First-principles data

Q: What does r2SCAN meta-GGA give for an O atom (bonded to 2 In and 2 Zn; 3.66 Å from the defect) at interstitial H (charge -1; as a hydroxyl; nearest metals Zn at 2.5 Å, Zn at 2.6 Å, Ga at 2.7 Å, Zn at 2.8 Å and Ga at 3.2 Å) in non-crystalline InGaZnO4 formed by cooling at 3 kelvin per picosecond (remark: not checked against measurements; a learned potential made the glass; metals trap two of the electrons, and in HSE06 such forms are almost never as stable as charge +1; includes a lasting rearrangement of the glass; without the cell's charged background, about 0.2 eV higher per unit of positive charge; with the core hole its sign may differ)?
A: The ΔEB(O 1s, initial state) with respect to the pristine-film O average is -0.59 eV and the ΔEB(O 1s, initial state) with respect to the same site in the defect-free cell is -0.11 eV.